{"formula": "MgCdS2", "sg": "I-42d", "xc": "HSE06", "calculated Eg (direct) [eV]": 3.23, "calculated band gap including spin-orbit coupling [eV]": 3.22}
{"formula": "C11H15N5O3", "sg": "P-1, triclinic", "xc": "r2SCAN+rVV10", "calculated Eg (direct) [eV]": 3.15}
{"formula": "Ga2AsSe4", "sg": "P4/nnc", "xc": "r2SCAN+rVV10", "calculated Eg (direct) [eV]": 1.83}
{"formula": "inverse perovskite LiSrH3", "sg": "Pm-3m", "xc": "HSE06", "calculated Eg (direct) [eV]": 3.94, "calculated band gap including spin-orbit coupling [eV]": 2.77}